Computed values

GGA-PBEsol run on Cr2LaP2 (space group I4/mmm, no. 139) finished: cell parameter a = 3.751 angstrom, unit cell dimension c = 11.63 angstrom, mass per unit volume = 6.186 g/cm3, mean NN distance = 2.448 angstrom, shortest nearest-neighbor distance = 2.285 angstrom
GGA-PBEsol run on SrAl2H2, (11-20) film, about 14 Å thick finished: cell parameter a = 4.541 angstrom, unit-cell parameter b = 7.803 angstrom, thickness between the outermost atoms = 11.34 angstrom
r²SCAN run on Sn2Ir2Ba (space group Cmme, no. 67), Ge replacing Sn (4-fold site), 1/12 substitution finished: cell parameter a = 6.473 angstrom, unit-cell parameter b = 6.480 angstrom, unit cell dimension c = 10.97 angstrom, average distance from the impurity site to the 4 nearest atoms = 2.552 angstrom, relative change in mean atomic volume = -1.081 %
r²SCAN run on Ga4RhIr2 (space group I4/mmm, no. 139), Co replacing Rh, 1/4 substitution finished: cell parameter a = 6.003 angstrom, unit cell dimension c = 5.834 angstrom, average distance from the impurity site to the 8 nearest atoms = 2.480 angstrom, relative change in mean atomic volume = -1.061 %
r²SCAN run on Rh2PdZn3 (space group P4/mmm) finished: cell parameter a = 3.007 angstrom, unit cell dimension c = 8.985 angstrom, mass per unit volume = 10.39 g/cm3, mean NN distance = 2.586 angstrom, average bond length from Pd to its 8 closest atoms = 2.635 angstrom
GGA-PBEsol run on Ni3GeS4 (space group I-42m, no. 121), Al replacing Ni (site 1 of 2), 1/12 substitution finished: cell parameter a = 5.081 angstrom, unit cell dimension c = 10.27 angstrom, average distance from the impurity site to the 4 nearest atoms = 2.287 angstrom, relative change in mean atomic volume = 1.490 %
HSE run on ZnCu2Br4 (space group I-42m, no. 121) finished: cell parameter a = 5.786 angstrom, unit cell dimension c = 11.19 angstrom, mass per unit volume = 4.541 g/cm3, mean NN distance = 2.451 angstrom, shortest nearest-neighbor distance = 2.437 angstrom
r²SCAN run on CoRuTiGe (space group F-43m, no. 216) finished: cell parameter a = 5.950 angstrom
r²SCAN run on Ga4ZnMgO8 (space group R3m, no. 160), Al replacing Ga (4-fold site), 1/16 substitution finished: cell parameter a = 5.870 angstrom, unit cell dimension c = 14.32 angstrom, average distance from the impurity site to the 4 nearest atoms = 1.834 angstrom, relative change in mean atomic volume = -0.458 %
r²SCAN run on ZnMn4N3 (space group P63/mmc, no. 194), Cd replacing Zn, 16.7% Cd substitution finished: cell parameter a = 2.948 angstrom, unit cell dimension c = 22.93 angstrom, average distance from the impurity site to the 12 nearest atoms = 2.872 angstrom, relative change in mean atomic volume = 1.101 %
r²SCAN run on SnNiBaGe2 (space group I4mm, no. 107), Co replacing Ni, 1/5 substitution finished: cell parameter a = 4.616 angstrom, unit cell dimension c = 10.36 angstrom, average distance from the impurity site to the 5 nearest atoms = 2.447 angstrom, relative change in mean atomic volume = -0.180 %
GGA-PBEsol run on Cr2Ti2C3 (space group C2/m, no. 12) finished: cell parameter a = 10.05 angstrom, unit-cell parameter b = 2.944 angstrom, unit cell dimension c = 5.055 angstrom, mass per unit volume = 5.497 g/cm3, mean NN distance = 1.977 angstrom, angle β between the conventional lattice vectors a and c = 107.7 °
r²SCAN run on In7P6Sb (space group Cm, no. 8), Cd replacing In (site 5 of 7), 1/21 substitution finished: cell parameter a = 7.298 angstrom, unit-cell parameter b = 4.213 angstrom, unit cell dimension c = 24.58 angstrom, average distance from the impurity site to the 4 nearest atoms = 2.681 angstrom, relative change in mean atomic volume = -0.570 %
r²SCAN run on Pt8Co7Fe (space group C2/m, no. 12) finished: cell parameter a = 8.370 angstrom, unit-cell parameter b = 3.806 angstrom, unit cell dimension c = 13.58 angstrom
r²SCAN run on Sn4In2CuPd (space group P2/m, no. 10) finished: cell parameter a = 5.705 angstrom, unit-cell parameter b = 4.257 angstrom, unit cell dimension c = 7.946 angstrom, mass per unit volume = 7.524 g/cm3, mean NN distance = 2.738 angstrom, average bond length from Pd to its 8 closest atoms = 2.778 angstrom
r²SCAN run on TaY4N5 (space group I4, no. 79) finished: cell parameter a = 7.504 angstrom, unit cell dimension c = 4.861 angstrom, mass per unit volume = 7.360 g/cm3, mean NN distance = 2.226 angstrom, shortest nearest-neighbor distance = 2.001 angstrom